Simulation summary

Within PBEsol, BaSb4 (P21/c) is found to have a density ρ of 5.237 g/cm3, an average nearest-neighbor distance of 2.918 angstrom, a unit-cell parameter a of 6.606 angstrom, a length of lattice vector b of 5.967 angstrom, a cell parameter along the c axis of 10.05 angstrom and a β angle of the conventional unit cell of 91.64 °. Within PBEsol, LaNiCu2 (R3m) is found to have a density ρ of 7.735 g/cm3, an average nearest-neighbor distance of 2.519 angstrom, a unit-cell parameter a of 4.125 angstrom, a cell parameter along the c axis of 14.19 angstrom and an average distance from the La site to its 2 nearest neighbors of 2.816 angstrom. Within PBEsol, Al3AsSb2 (Cm) is found to have a density ρ of 5.170 g/cm3, an average nearest-neighbor distance of 2.669 angstrom, a unit-cell parameter a of 5.571 angstrom, a length of lattice vector b of 5.544 angstrom, a cell parameter along the c axis of 8.738 angstrom and a β angle of the conventional unit cell of 108.0 °. Zr2NbB4 (Immm) was studied in r2SCAN, where its density ρ equals 6.534 g/cm3, its average nearest-neighbor distance equals 2.104 angstrom, its unit-cell parameter a equals 3.166 angstrom, its length of lattice vector b equals 3.449 angstrom, its cell parameter along the c axis equals 14.83 angstrom and its average distance from the Zr site to its 7 nearest neighbors equals 2.557 angstrom. Within r2SCAN, Hg3Zn3Se5Te (P3m1) is found to have a density ρ of 6.750 g/cm3, an average nearest-neighbor distance of 2.539 angstrom, a unit-cell parameter a of 4.228 angstrom, a cell parameter along the c axis of 20.99 angstrom and an average distance from the Hg site to its 4 nearest neighbors of 2.669 angstrom. TaRh6Ga (P4/mmm) was studied in r2SCAN, where its density ρ equals 12.71 g/cm3, its average nearest-neighbor distance equals 2.708 angstrom, its unit-cell parameter a equals 5.453 angstrom, its cell parameter along the c axis equals 3.813 angstrom and its average distance from the Ta site to its 12 nearest neighbors equals 2.721 angstrom. La3MnSb5 (P63/mcm) was studied in PBEsol, where its density ρ equals 7.574 g/cm3, its average nearest-neighbor distance equals 2.971 angstrom, its unit-cell parameter a equals 9.405 angstrom, its cell parameter along the c axis equals 6.185 angstrom and its average distance from the Mn site to its 8 nearest neighbors equals 2.854 angstrom. Within r2SCAN, Fr3Na2AgSbP (R3m) is found to have a density ρ of 5.513 g/cm3, an average nearest-neighbor distance of 3.093 angstrom, a unit-cell parameter a of 6.068 angstrom, a cell parameter along the c axis of 27.64 angstrom and a mean distance between the Na site and its first-shell neighbors of 3.917 angstrom. Within r2SCAN, HfTiMo2O10 (P-1) is found to have a density ρ of 4.493 g/cm3, an average nearest-neighbor distance of 1.794 angstrom, a unit-cell parameter a of 5.604 angstrom, a length of lattice vector b of 5.769 angstrom, a cell parameter along the c axis of 7.531 angstrom and an average distance from the Ti site to its 6 nearest neighbors of 1.971 angstrom. Within r2SCAN, Mo10Si6C (P-31m) is found to have a density ρ of 8.089 g/cm3, an average nearest-neighbor distance of 2.378 angstrom, a unit-cell parameter a of 7.313 angstrom, a cell parameter along the c axis of 5.053 angstrom and a mean distance between the Mo site and its first-shell neighbors of 2.495 angstrom. Within PBEsol, CsVSe2 (C2/c) (spins alternating (010) planes) is found to have a density ρ of 4.460 g/cm3 and an average nearest-neighbor distance of 2.676 angstrom. HMnOBr (Cmc21) was studied in r2SCAN, where its density ρ equals 4.266 g/cm3, its average nearest-neighbor distance equals 1.719 angstrom, its unit-cell parameter a equals 3.588 angstrom, its length of lattice vector b equals 6.207 angstrom, its cell parameter along the c axis equals 10.62 angstrom and its average distance from the Br site to its 6 nearest neighbors equals 2.747 angstrom. Within r2SCAN, YRh4Si6 (I-42m) is found to have a density ρ of 6.271 g/cm3, an average nearest-neighbor distance of 2.387 angstrom, a unit-cell parameter a of 6.385 angstrom, a cell parameter along the c axis of 8.691 angstrom and an average distance from the Rh site to its 8 nearest neighbors of 2.525 angstrom. Within PBEsol, CaCu4In2Sn (R-3m) is found to have a density ρ of 7.053 g/cm3, an average nearest-neighbor distance of 2.646 angstrom, a unit-cell parameter a of 4.386 angstrom, a cell parameter along the c axis of 27.25 angstrom and a mean distance between the Cu site and its first-shell neighbors of 3.040 angstrom. Ni3In2 (P-3m1) was studied in r2SCAN, where its density ρ equals 8.701 g/cm3, its average nearest-neighbor distance equals 2.502 angstrom, its unit-cell parameter a equals 4.102 angstrom, its cell parameter along the c axis equals 5.313 angstrom and its mean distance between the Ni site and its first-shell neighbors equals 2.542 angstrom. LaIrPb2 (Cmcm) was studied in r2SCAN, where its density ρ equals 11.41 g/cm3, its average nearest-neighbor distance equals 2.854 angstrom, its unit-cell parameter a equals 4.639 angstrom, its length of lattice vector b equals 19.60 angstrom, its cell parameter along the c axis equals 4.772 angstrom and its mean distance between the Pb site and its first-shell neighbors equals 2.785 angstrom.